DFT results

At the HSE06@PBE level, caesium peroxide (space group Immm) (+1.2% equibiaxial strain in (001)) shows a calculated band gap of 3.3 eV. According to RPBE, the cadmium zinc sulfide CdZnS2 (space group P-4m2) has a lowest optical phonon at the zone centre (negative if imaginary) of 69.55 cm⁻¹.